When a film of tetragonal AlInP₂(112) [zincblende (110)] on rhombohedral RbTbSe₂(101̄1) is calculated with r2SCAN+rVV10 with HSE06 band edges (remark: 4f levels left out), the valence band step from the substrate to the film is 0.42 eV and the conduction band step from the substrate to the film is 0.06 eV. We ran r2SCAN+rVV10 with HSE06 band edges on a film of cubic La₂Hf₂O₇(110) on cubic PbSe(110) and found that its valence band step from the substrate to the film is -2.47 eV. We ran r2SCAN+rVV10 with HSE06 band edges on Fm-3m Mg2Sn(111) on I4/mmm Ba4Sb2O(101) and found that its valence band step from the substrate to the film is 0.57 eV and its conduction band step from the substrate to the film is -0.34 eV. We ran r2SCAN+rVV10 with HSE06 band edges on C2/c Ba2ZnO3(001) on Pnma CuSbS2(001) and found that its valence band step from the substrate to the film is -1.58 eV and its conduction band step from the substrate to the film is 1.25 eV. When a film of cubic ZnSe(110) on orthorhombic NdRhO₃(001) is calculated with r2SCAN+rVV10 with HSE06 band edges (remark: 4f levels left out), the valence band step from the substrate to the film is -0.08 eV and the conduction band step from the substrate to the film is -0.01 eV. We ran r2SCAN+rVV10 with HSE06 band edges on P4/nmm BaZrN2(001) on P4/nmm LaCuOSe(102) and found that its valence band step from the substrate to the film is 0.29 eV and its conduction band step from the substrate to the film is -0.35 eV. We ran DFT-HSE06 on a film of cubic SiGe(110) on tetragonal CuInSe₂(110) (remark: not checked against measurements) and found that its valence band step from the substrate to the film is 0.46 eV and its conduction band step from the substrate to the film is 0.74 eV. When a film of tetragonal SnO₂(110) on cubic BeS(110) is calculated with r2SCAN+rVV10 with HSE06 band edges, the valence band step from the substrate to the film is -1.82 eV and the conduction band step from the substrate to the film is -3.05 eV.